First-principles data

crystal	case	theory	remark	result
ligand-exchange equilibrium [Mo(H2O)6]³⁺ + HPO4²⁻ ⇄ [Mo(HPO4)(H2O)5]⁺ + H2O in aqueous medium	ligand, in any protonation state: phosphate	ωB97M-V/C-PCM//B3LYP-D4 with no outer waters	the same calculation in ωB97M-V/SMD missed its lab check	log10 of the association constant at 25 °C 38.6
AlN (aluminum nitride)	(Ca_Al–Zn_Al) defect complex, charge +1, spin 3/2, about Cs symmetry, nucleus: Al with 4 N at 1.86 to 1.90 Å, 1.9 Å from the atom with the most spin, mean of 2 alike, the higher in isotropic coupling's size of 2 such	HSE06	a state with opposed spins is lower; the ground state is unsure; the isotropic part lacks core polarization	aluminum-27 A-tensor principal value closest to zero -8.74 MHz; principal ²⁷Al hyperfine coupling of second-largest magnitude -9.56 MHz; principal ²⁷Al hyperfine coupling of largest magnitude -9.75 MHz